DFT results

Task: estimate the DFT (PBEsol) result for ordered Mg0.5Hg0.5Se0.5Te0.5 (space group Pmm2) (fixed MgMnSeTe cell).
Answer: calculated E_g 0.52 eV